[DFT (LDA)] Y5Cu4Al (space group P4/mmm), (110) surface, 9.7 Å film: electron work function = 3.54 eV
[optPBE-vdW] HfZr4C4 (space group I4/m), (101) surface, 11.8 Å film: electron work function = 3.18 eV
[DFT-PBEsol] Rh4NiZn, (100) film, about 13 Å thick (on the ordered crystal's own axes): electron work function = 5.15 eV
[DFT (LDA)] Ga5Ge (space group Cmmm), (010) surface, 11.9 Å film: electron work function = 4.47 eV
[DFT-HSE06] LaAl2Ge2, (11-20) film, about 8 Å thick (remark: doubtful: this k-mesh is coarse for a metal): electron work function = 3.55 eV
[rVV10] UPTe (space group I4/mmm), (100) surface, 8.0 Å film: electron work function = 5.03 eV
[r2SCAN-L] Y3AuZn2 (space group P4/mmm), (110) surface, 10.0 Å film: electron work function = 3.46 eV
[DFT-HSE06] V2TiMoO8 (space group Cmm2), (010) surface, 9.9 Å film: electron work function = 5.40 eV
[DFT-PBEsol] NdAgSn (space group P63mc), (11-20) surface, 4.7 Å film: electron work function = 3.66 eV
[DFT-PBEsol] W6Mo (space group Fmmm), (010) surface, 8.9 Å film: electron work function = 4.90 eV
[DFT-PBEsol] CoPt2Pd (space group R-3m), (11-20) surface, 8.1 Å film: electron work function = 5.08 eV
[DFT-HSE06] TiPdSi (space group Pnma), (001) surface, 3.7 Å film: electron work function = 3.70 eV
[MS-PBEl] WIr2Ga (space group P4/mmm), (110) surface, 10.0 Å film: electron work function = 4.71 eV
[DFT-PBEsol] Ni3Cu2Ga (space group Cmmm), (100) surface, 7.3 Å film: electron work function = 4.91 eV
[DFT (LDA)] Ir7Rh3 (space group C2/m), (010) surface, 5.7 Å film: electron work function = 5.19 eV
[DFT-PBEsol] Au2In, (101) film, about 9 Å thick, with Sn for the outermost In: electron work function = 4.54 eV